First-principles data

WC gives ZrTiSi [I4/mmm] a formation energy from the elements of -0.83 eV atom⁻¹.

PET-MAD-S 1.6 (machine-learned potential) predicts that Cu₂CdSnS₂Se₂ [Pc, #7] has a formation energy from the elements of -0.50 eV atom⁻¹.

MS2 predicts that K₃TeO₄F [P4̄3m, #215] (remark: doubtful: it includes the strain energy of another functional's geometry) has a formation energy from the elements of -1.74 eV atom⁻¹.

r2SCAN meta-GGA predicts that Au₂GaSb₂ [Cmc2₁, #36] has a formation energy from the elements of -0.04 eV atom⁻¹.

r2SCAN meta-GGA predicts that FeBi₆O₁₂ [R3̄, #148] has a formation energy from the elements of -1.21 eV atom⁻¹.

r2SCAN meta-GGA gives Na₂WBr₆ [Fm3̄m, #225] a formation energy from the elements of -1.05 eV atom⁻¹.

HSE06 hybrid DFT predicts that Fe3As [Pm-3n] has a formation energy from the elements of -0.15 eV atom⁻¹.

HSE06 hybrid DFT gives HfRuGe [Ima2, #46] (remark: doubtful: it includes the strain energy of another functional's geometry) a formation energy from the elements of -0.92 eV atom⁻¹.

HSE06 hybrid DFT predicts that Au₃Al [Immm, #71] (remark: doubtful: it includes the strain energy of another functional's geometry) has a formation energy from the elements of -0.24 eV atom⁻¹.

DFT (PBEsol) gives MgSn4Se5 [R-3m] a formation energy from the elements of -0.58 eV atom⁻¹.

r2SCAN meta-GGA gives Ti8In [I4/mmm] a formation energy from the elements of -0.07 eV atom⁻¹.

WC gives TcCuF₆ [R3̄, #148] a formation energy from the elements of -1.89 eV atom⁻¹.

DFT (PBEsol) gives Mg2Ge3 [C2/m] a formation energy from the elements of -0.03 eV atom⁻¹.

r2SCAN+D3(BJ) predicts that AgCuAlInSe₄ [I4̄, #82] (remark: doubtful: it includes the strain energy of another functional's geometry) has a formation energy from the elements of -0.60 eV atom⁻¹.

optPBE-vdW gives FeRuGa [Cm] (remark: not the ground state; doubtful: it includes the strain energy of another functional's geometry) a formation energy from the elements of -0.06 eV atom⁻¹.

HSE06 hybrid DFT predicts that Ag6Cu3AlIn2 [C2/m] (remark: doubtful: it includes the strain energy of another functional's geometry) has a formation energy from the elements of -0.01 eV atom⁻¹.